Simulation summary

Crystal, Case, Theory, Remark, Result
gaseous ZrF4(AsH3), name: (arsine)tetrafluorozirconium, ωB97M-V//ωB97X-D3(BJ), not checked against measurements, adiabatic electron affinity (anion is a weakly bound complex of fragments) 0.45 eV; VDE (anion optimizes to a loose complex of fragments) 2.01 eV
gaseous InBr3(C2H4), name: tribromo(ethylene)indium, r²SCAN-D4//ωB97X-D3(BJ), not checked against measurements; another form is lower in this method, adiabatic electron affinity (anion is a weakly bound complex of fragments) 2.13 eV; VDE (anion optimizes to a loose complex of fragments) 3.39 eV
gaseous Ge(MeCp), name: (methylcyclopentadienyl)germanium, ωB97M-V//ωB97X-D3(BJ), not checked against measurements, adiabatic electron affinity EA_ad (anion undergoes rearrangement) 0.54 eV
gaseous CrO3, name: chromium trioxide, ωB97M-V//ωB97X-D3(BJ), "unsure, as CCSD(T) disagrees; the double hybrid and the other functionals disagree", adiabatic electron affinity 4.00 eV